GaCoMg<sub>2</sub>Ba [P4/mmm] | r2SCAN | Re(ε) at 633 nm 6.5 | imaginary part of the dielectric function at 633 nm 18
Al<sub>9</sub>Ni<sub>3</sub>La<sub>2</sub> [C2/c] | r2SCAN | N(E<sub>F</sub>) 0.41 per eV per atom